{"compound": "CaZnO2", "space_group": "Pnma", "system": "(100) surface, ending in O over CaZn", "method": "r2SCAN meta-GGA", "filled surface-state level above E_v [eV]": 1.53, "mean tensile surface stress (τ_11 + τ_22)/2 [N/m]": -0.5}
{"compound": "Cu2CdSiTe2Se2", "space_group": "Fmm2", "system": "(010) surface, ending in half a plane of Cu over Te", "method": "r2SCAN+rVV10", "calculated surface gap [eV]": 0.58}
{"compound": "wurtzstannite Cu2HgGeS4", "system": "V(S), at (0, 0.34, 0.09) on Wyckoff site 2a, growth optimized to form this defect", "method": "r2SCAN with HSE06 band edges", "defect formation energy at mid-gap [eV]": 1.02}
{"compound": "ordered Mg0.5Zn0.5S", "space_group": "Pmc21", "system": "H(i), growth conditions most conducive to defect formation", "method": "r2SCAN with HSE06 band edges", "defect formation energy at the valence band maximum (q = +1) [eV]": -0.12, "defect formation energy at the valence band maximum (q = 0) [eV]": 2.89, "defect formation energy at the valence band maximum (q = -1) [eV]": 4.54}